amorphous SiO₂ surface with an OH density of 4.1 nm⁻², etch step (*O)3Si(OH) + HF(g) → (*O)3SiF + H2O(g) (HF replacing OH), Si site with initial Si–O bond lengths of 1.60, 1.63, 1.64 and 1.64 Å, cell area 1.45 nm² by r²SCAN+rVV10 (remark: one patch of a glass that a learned potential made; one site of one small amorphous model; the surface is metastable, as it has a lower form) -> zero-point vibrational energy correction to the barrier from the adsorbed state -0.07 eV, ΔZPE of the transition state relative to the separated reactants 0.03 eV, ZPE correction to E_ads before reaction 0.1 eV, zero-point vibrational energy correction to the overall reaction energy, separated reactants to separated products 0.01 eV
TaF₃ on Al-terminated Al₃Ta(110) by rev-vdW-DF2 -> ΔE_ZPE,ads 0.01 eV, net atoms-in-molecules (AIM) charge of the adsorbate -1.71 e, work function change upon adsorption at one adsorbate per 1.4 nm² 0.16 eV, upper end of the adsorbate's harmonic vibrational spectrum 460 cm^-1
the MnP-type NiSi(010) / 7 F atoms per nm² / MnP-type NiSi(010) junction, listed from the bottom up, close-packed rows parallel by r2SCAN (remark: an idealized interface; a lower structure may exist) -> mean Bader partial charge of F in the interlayer -0.90 e, nearest-neighbour F–Si spacing (minimum) 1.61 Å, nearest-neighbour F–Ni spacing (minimum) 2.03 Å
aluminum in place of ruthenium at an asymmetric 52.2° Σ75 (3 4̄ 0)/(2 1̄1 10) grain boundary in RuAl with the CsCl structure, antisite coverage 3.0 atoms/nm², most stable arrangement identified by PBEsol + Landauer transport (remark: the same calculation in r2SCAN missed its lab check on pure metals' clean boundaries; includes any change in the boundary's own structure) -> added area-specific resistance vs. the undoped boundary 0.69 fΩ m²
adlayer of NbCp on Si-terminated NbSi2(10-12), surface cell area 2.05 nm² by rev-vdW-DF2 (remark: not checked against measurements; the surface itself rearranges) -> average formation energy per adsorbate at a coverage of 2.0 nm⁻², relative to bulk Nb and gas-phase CH₄ and H₂ 3.47 eV, average formation energy per adsorbate at a coverage of 2.4 nm⁻², relative to bulk Nb and gas-phase CH₄ and H₂ 3.57 eV, average formation energy per adsorbate at a coverage of 2.9 nm⁻², relative to bulk Nb and gas-phase CH₄ and H₂ 3.73 eV, average formation energy per adsorbate at a coverage of 3.4 nm⁻², relative to bulk Nb and gas-phase CH₄ and H₂ 3.92 eV, average formation energy per adsorbate at a coverage of 4.9 nm⁻², relative to bulk Nb and gas-phase CH₄ and H₂ 4.82 eV
indium gallium zinc oxide [P2/m], Os incorporated on the Ga sublattice, row-ordered Ga/Zn, charge state +3, S = 1, approximately Cs symmetry by DD-PBE0 on HSE06 geometries -> net unpaired spin on all gallium atoms combined 0.01 electrons, net unpaired spin on all indium atoms combined 0.01 electrons, net unpaired spin on all oxygen atoms combined 0.75 electrons, net unpaired spin on all osmium atoms combined 1.23 electrons, net unpaired spin on all zinc atoms combined 0.01 electrons
loss of one H atom from adsorbed CH₂CH to the surface, forming C₂H₂* and H*, on Si-terminated CoSi₂(111) by rev-vdW-DF2 -> d(C–H) at the transition state for the bond being cleaved 1.59 Å, modulus of the imaginary harmonic frequency of the transition structure on a rigid slab 1300 cm^-1, q_ads(TS), net Bader charge -1.42 e, ZPE(TS) − ZPE(reactant state) -0.17 eV
amorphous In-Ga-Zn-O (In:Ga:Zn = 5:1:6), O atom (bonded to 3 In at 2.09 to 2.13 Å), defect-free quenched configuration #3 by r²SCAN with semicore states (remark: such values missed their lab check; a learned potential made the glass) -> NQCC C_Q for ¹⁷O 2.83 MHz
gaseous InH3(OH2)⁻, doublet, in loosely held pieces, anion of: aquatrihydridoindium by ωB97X-D3(BJ) -> ZPVE 1.085 eV, lowest vibrational frequency in the harmonic approximation 91 cm^-1, largest harmonic wavenumber 3786 cm^-1
amorphous In-Ga-Zn oxide (In:Ga:Zn = 2:2:1), Ga atom (neighbours O at 1.83, 1.89, 1.95 and 2.01 Å; H at 1.82 Å; nearest metal In at 3.03 Å; 1.82 Å from the defect) at interstitial H (charge -1; as H on metal; nearest metals Ga at 1.8 Å, In at 1.9 Å, Ga at 2.8 Å, In at 3.1 Å and In at 3.3 Å) by LAK on r²SCAN geometries (remark: such values missed their lab check; a learned potential made the glass; usually not the lowest form at this charge) -> ⁷¹Ga quadrupole coupling constant (C_Q) 10.8 MHz, quadrupole asymmetry parameter η 0.73
osmium [P6₃/mmc], freestanding 1.9 nm (101̄0) film, 16 atomic layers thick, outermost Os layer on each side 0.79 Å from the subsurface layer before relaxation by RPBE on rescaled r²SCAN geometries (remark: functionals differ widely on its moments) -> maximum atomic magnetic moment 0.14 μB, minimum atomic magnetic moment m_min (negative when opposite to the largest moment) -0.01 μB, net total of the atom-resolved magnetic moments (16-atom cell) 0.28 μB
amorphous HfO₂ surface with an OH density of 6.7 nm⁻², reaction O-H* + Ru(EtCp)2 → O-Ru(EtCp)* + EtCpH (Ru(EtCp)2 = bis(ethylcyclopentadienyl)ruthenium) at a full inhibitor layer of (dimethylamino)trimethylsilane (bound by SiMe3(NMe2) + H* → SiC3H9* + C2H7N; 2.5 per nm²), supercell area 1.19 nm², p_gas = 10 Pa by transition-state theory on ωB97M-V//r²SCAN+rVV10 (remark: not checked against measurements; an unconfirmed saddle; one patch of a glass that a learned potential made; with estimated vibrations) -> Arrhenius activation energy E_a with the adsorbed state as initial state, T = 250 °C 3.26 eV, log10 of the rate constant from the adsorbed state in s⁻¹ at 250 °C -18.9, log10 γ (γ = reaction probability per collision) at 250 °C -28.2